When a surface Zr atom (bonded to 6 O and H, and to N of the adsorbate; 1.3 Å below the adsorbate-free surface's top heavy atom) beside the adsorbed product of the step SiMe3(NMe2) → SiMe3* + NMe2* on pristine (1̄11) facet of m-ZrO₂ (adsorbate coverage of 0.75 per nm²) is calculated with HSE06 ΔSCF on r2SCAN+rVV10 geometries (remark: its lab check passed, but had no case like this; its calibration, in a metal, may not carry over; the product may have lower forms; less sure for a transition metal in a compound), the Zr 3d5/2 core ionization energy (relative to the vacuum level of the surface with no adsorbate, calibrated using one experimental peak) is 186.59 eV.
We ran r2SCAN ΔSCF on r2SCAN+rVV10 geometries on a surface Ti atom (bonded to 5 N, and to Si of the adsorbate; level with the adsorbate-free surface's top heavy atom) beside intact adsorbed SiH2I2 on bare TiN(100) (coverage 0.86 per nm²) (remark: its lab check passed, but had no case like this; partly dissociated, with a bond stretched by over 18%) and found that its titanium 2p3/2 core-electron binding energy shift (ΔCEBE) from the same level in the substrate is 0.14 eV, its Ti 2p3/2 core-level shift excluding final-state screening, relative to the same line of the substrate is 0.12 eV and its core-hole screening contribution to the Ti 2p3/2 BE shift relative to the substrate signal is 0.02 eV.
When electron-impact production of F⁺ from gaseous SeF with neutral Se and 2 free electrons in the final state is calculated with ωB97M-V//ωB97X-D3(BJ) (remark: not checked against measurements), the thermodynamic threshold (T = 0 K) is 20.87 eV.
We ran r2SCAN meta-GGA on Cu on In's site in bixbyite In2O3 [Ia-3] (on the 8a site with 6 O neighbours at a mean 2.18 Å) (remark: this charge state isn't settled) and found that its nearest-neighbor Cu-O distance (charge state -1) is 2.04 Å and its Cu off-site displacement, q = -1 is 0.01 Å.
We ran one-shot HSE06 on r2SCAN+rVV10 orbitals and geometries on a freestanding Hf₀.₅Zr₀.₅O₂ membrane with (010) faces and 6 cation layers, derived from the monoclinic P21/c polymorph (hafnium and zirconium occupying alternate planes, 3 H₂O added to each face of the 27 Å² cell) (remark: not checked against measurements; some molecules are loosely bound and turn easily; sensitive to the arrangement of H; the k-mesh can miss a band edge) and found that its IE (higher-E_vac face) is 6.61 eV, its ionisation potential referenced to the lower of the two faces' vacuum levels is 6.54 eV, its electron affinity Eea of the termination with the higher vacuum energy is 0.99 eV, its electron affinity of the surface with the lower vacuum level is 0.92 eV and its calculated energy band gap (counting any surface states) is 5.61 eV.
We ran scalar-relativistic Hartree-Fock on an isolated pair of neutral He and V atoms (lowest electronic state found, relative to the separate atoms) (remark: not checked against measurements) and found that its interaction energy ΔE_int at 1.2 Å is 6.106 eV, its interaction energy ΔE_int at 1.3 Å is 4.094 eV, its interaction energy ΔE_int at 1.4 Å is 2.761 eV, its interaction energy ΔE_int at 1.5 Å is 1.931 eV, its interaction energy ΔE_int at 1.6 Å is 1.423 eV and its interaction energy ΔE_int at 1.8 Å is 0.926 eV.
When InGaZnO4 (R3m) with Lu on 25% of the Zn sites (3.1×10²¹ cm⁻³) (crystal with Ga and Zn in separate layers, periodic array of neutral dopants, at the undoped r2SCAN lattice, no spin-orbit coupling) is calculated with TASK on r2SCAN geometries (remark: the same calculation in HSE06 missed its lab check), the calculated doping-induced change in the separation of the host-like conduction and valence band edges is 0.408 eV.
We ran harmonic free energies on rev-vdW-DF2 on O/Mo₅Si₃(110) adlayer system with atomic O on the Si termination (A = 1.01 nm²) (remark: not checked against measurements; rough, and ignores reactions; a lower bound, as no denser layer was counted) and found that its equilibrium coverage at 200 °C and 10 Pa O₂ is 23.9 per nm², its equilibrium coverage at 300 °C and 10 Pa O₂ is 23.9 per nm² and its equilibrium coverage at 400 °C and 10 Pa O₂ is 23.9 per nm².
We ran r2SCAN + defect scattering theory on a substitutional tungsten impurity at the titanium site in titanium silicide TiSi [Pnma, no. 62] (remark: not checked against measurements; only the initial slope, as a whole at.% may add far less) and found that its average residual resistivity per at.% over crystal directions, dilute limit is 24.3 μΩ cm per at.%, its dρ_0,a/dc (c → 0) is 24.9 μΩ cm per at.%, its b-axis residual resistivity per atomic percent in the dilute limit is 23.1 μΩ cm per at.% and its Δρ0,c per at.% in the dilute limit is 25.0 μΩ cm per at.%.
When gaseous TiCl3(OSiH3) (name: trichloro(siloxo)titanium) is calculated with ωB97X-D3(BJ), the Ti–Cl distance (center to ligand) is 2.176 Å, the distance between Ti and O is 1.736 Å, the θ_Cl-Ti-Cl is 110 deg and the θ_Cl-Ti-O is 109 deg.
We ran rev-vdW-DF2//r2SCAN+rVV10 on the reaction C-H* + RuO4 → C-(RuO4·H)* on methylated amorphous SiO2 (a model of SiOCH), with 2.8 Si-CH3 and 1.4 OH per nm² (1.45 nm² cell) (remark: not checked against measurements; one patch of a glass that a learned potential made; the slab may have a lower form) and found that its reaction energy to the adsorbed products relative to the separated reactants (annealed surface) is -1.07 eV.
When C on Ge's site next to interstitial F in diamond-cubic Ge [Fd-3m] (in its lowest form at each charge) is calculated with HSE06 hybrid DFT, the Fermi level above EV at which the stable charge state changes between +1 and -1, for a hydrostatic volume change of -1.5% is 0.240 eV, the Fermi level above EV at which the stable charge state changes between +1 and -1, for a hydrostatic volume change of +1.5% is 0.309 eV, the charge transition level ε(+1/-1) relative to the VBM at -2% biaxial strain in the (001) plane, most favorable defect orientation is 0.123 eV, the charge transition level ε(+1/-1) relative to the VBM at +2% biaxial strain in the (001) plane, most favorable defect orientation is 0.169 eV, the thermodynamic transition level (+1/-1) relative to the valence band maximum, uniaxial stress along [110] giving -1% strain, energetically preferred orientation is 0.211 eV and the thermodynamic transition level (+1/-1) relative to the valence band maximum, uniaxial stress along [110] giving +1% strain, energetically preferred orientation is 0.269 eV.
We ran HSE06 + Boltzmann transport with a constant mean free path on B19 MgCd (r²SCAN geometry, b < a < c setting) (remark: not checked against measurements) and found that its [ρ(B) − ρ(0)]/ρ(0) (orbital, B ⊥ J, mean of three axes, Bλ = 100 T nm) is 3.6 %, its [ρ(B) − ρ(0)]/ρ(0) (orbital, B ⊥ J, mean of three axes, Bλ = 1000 T nm) is 81 %, its ordinary (orbital) longitudinal magnetoresistance averaged over three axes at a field–mean-free-path product of 100 T nm is 1.6 % and its ordinary (orbital) longitudinal magnetoresistance averaged over three axes at a field–mean-free-path product of 1000 T nm is 33 %.
When an O atom (bonded to 1 Ga and 3 Zn; 2.90 Å from the defect) at an O vacancy (charge +2; the missing O was bonded to 1 In, 1 Ga and 2 Zn; nearest metals Zn at 1.7 Å, In at 2.3 Å, Ga at 2.5 Å, Zn at 3.1 Å and Zn at 3.3 Å) in amorphous indium gallium zinc oxide with an atomic ratio of In:Ga:Zn = 1:1:2 is calculated with r2SCAN meta-GGA (remark: not checked against measurements; a learned potential made the glass; includes a lasting rearrangement of the glass; without the cell's charged background, about 0.2 eV higher per unit of positive charge; with the core hole its sign may differ), the ΔEB(O 1s, initial state) with respect to the pristine-film O average is -0.17 eV and the defect-induced initial-state shift in the O 1s binding energy of the same atom is -0.08 eV.
We ran r2SCAN + transition-state theory with a kT/h prefactor on regular O site near the interface between amorphous In₂O₃ and amorphous HfO₂ on top of it (0.7 Å into the amorphous HfO2 from interface 2, total charge +1, reaction: O-H → H on another O, sought towards the channel's middle) (remark: one path at one site in one model; not checked against measurements) and found that its log10 of the forward rate constant (s⁻¹) from the ZPE-corrected barrier at 125 °C is 3.9, its log10 of the forward rate constant (s⁻¹) from the ZPE-corrected barrier at 400 °C is 7.8, its log10 of the ZPE-corrected reverse rate constant in s⁻¹ at 125 °C is 1.5 and its log10 of the ZPE-corrected reverse rate constant in s⁻¹ at 400 °C is 6.4.
When atomic H adsorbed on Al-terminated θ-CuAl2(001) precovered with 8.2 CH3 per nm² (A = 1.46 nm²) is calculated with rev-vdW-DF2, the minimum bond length from adsorbed-species hydrogen to surface aluminum is 1.72 Å.